Simulation summary

compound, system, method, remark, thermodynamic energy threshold E_thr at 0 K [eV]
gas-phase dissociative ionization e⁻ + InMe(OMe) → In(OMe)⁺ + CH3 + 2 e⁻, -, r2SCAN-D4//ωB97X-D3(BJ), not checked against measurements, 8.88
the gas-phase dissociative electron attachment e⁻ + HiPr-amd → CH3CHNC(CH3)NHCH(CH3)2⁻ + CH3, "parent molecule: N,N'-diisopropylacetamidine", r2SCAN-D4//ωB97X-D3(BJ), not checked against measurements, 2.81
electron-attachment-induced fragmentation of vapor-phase CoClBr2 into CoBr2⁻ and neutral Cl, -, CCSD(T)//ωB97X-D3(BJ), not checked against measurements; some of this molecule's thresholds have a large triples correction, -0.72
OH⁺ + SbO(OH) + 2e⁻ fragmentation channel of gas-phase SbO(OH)2 under electron impact, -, B2GP-PLYP-D3(BJ)//ωB97X-D3(BJ), not checked against measurements, 14.60
the gas-phase dissociative electron attachment e⁻ + Mg(NHMe)2 → Mg(NHMe) + NHMe⁻, -, CCSD(T)//ωB97X-D3(BJ), not checked against measurements, 2.80
gas-phase electron-impact dissociative ionization e + AlHBr2 → AlBr2⁺ + H + 2e, -, r2SCAN-D4//ωB97X-D3(BJ), not checked against measurements, 10.99
the gas-phase dissociative ionization e⁻ + AlMe2(NHtBu) → AlMe2⁺ + NHtBu + 2 e⁻, -, ωB97M-V//ωB97X-D3(BJ), not checked against measurements, 10.46
the gas-phase ion-pair formation e⁻ + Ir(NH2)2 → Ir(NH2)⁺ + NH2⁻ + e⁻, -, PBE0-D3(BJ)//ωB97X-D3(BJ), not checked against measurements, 11.07
electron-attachment-induced fragmentation of vapor-phase P(O)H into PO⁻ and neutral H, -, ωB97M-V//ωB97X-D3(BJ), not checked against measurements, 1.76
gas-phase DEA channel Ag(PH3) + e⁻ → Ag⁻ + PH3, -, r2SCAN-D4//ωB97X-D3(BJ), not checked against measurements, -0.90
gas-phase reaction e + WOCl2 → WCl2 + O⁺ + 2e, -, B2GP-PLYP-D3(BJ)//ωB97X-D3(BJ), not checked against measurements; a ground state's spin is unsure, 21.55
ion-pair production in the gas phase (e + Si(SiCl3)Cl2 → SiCl2⁺ + SiCl3⁻ + e), -, PBE0-D3(BJ)//ωB97X-D3(BJ), not checked against measurements, 8.35
the gas-phase dissociative ionization e⁻ + n-C3F7I → CF3CFCF2I + F⁺ + 2 e⁻, parent molecule: heptafluoro-1-iodopropane, B2GP-PLYP-D3(BJ)//ωB97X-D3(BJ), this method's mean absolute error is over its lab check's limit, 22.16
the gas-phase dissociative ionization e⁻ + HfCl(OMe)3 → HfCl(OMe)2⁺ + OCH3 + 2 e⁻, -, PBE0-D3(BJ)//ωB97X-D3(BJ), not checked against measurements, 11.47
gas-phase dissociative electron attachment e⁻ + GeCp(OH) → GeCp⁻ (rearranged) + OH, -, ωB97M-V//ωB97X-D3(BJ), not checked against measurements, 3.75
the gas-phase dissociative electron attachment e⁻ + SiMe2(SiH3) → SiMe2 + SiH3⁻, -, CCSD(T)//ωB97X-D3(BJ), not checked against measurements, 0.86
the gas-phase dissociative electron attachment e⁻ + SiO(OH) → Si(OH) + O⁻, -, ωB97M-V//ωB97X-D3(BJ), not checked against measurements, 4.16
gas-phase dissociative ionization e⁻ + Ru(allyl)Br(CO) → Ru(allyl)(CO) + Br⁺ + 2 e⁻, -, B2GP-PLYP-D3(BJ)//ωB97X-D3(BJ), not checked against measurements, 15.32
gas-phase reaction e + CoCl(CO)2 → Co(CO)2 + Cl⁺ + 2e, -, B2GP-PLYP-D3(BJ)//ωB97X-D3(BJ), not checked against measurements; the double hybrid and the other functionals disagree; spin-contaminated, 15.85
gas-phase dissociative ionization e⁻ + Co(allyl)(CO)3 → Co(CO)3 + allyl⁺ + 2 e⁻, -, B2GP-PLYP-D3(BJ)//ωB97X-D3(BJ), not checked against measurements; the double hybrid and the other functionals disagree; spin-contaminated, 12.17
gas-phase dissociative ionization e⁻ + AlH(OiPr) → AlH + OiPr⁺ (rearranged) + 2 e⁻, -, CCSD(T)//ωB97X-D3(BJ), not checked against measurements, 9.19
gas-phase dissociative ionization e⁻ + Te(SiMe3)2 → Te(SiMe3)⁺ + SiMe3 + 2 e⁻, -, PBE0-D3(BJ)//ωB97X-D3(BJ), not checked against measurements, 10.81
gas-phase ion-pair formation e⁻ + LaCl2(NHMe) → LaCl2⁻ + NHMe⁺ (rearranged) + e⁻, -, r2SCAN-D4//ωB97X-D3(BJ), not checked against measurements, 8.69
gas-phase dissociative ionization e⁻ + nBuNH2 → nBu + NH2⁺ + 2 e⁻, parent molecule: butylamine, CCSD(T)//ωB97X-D3(BJ), -, 14.71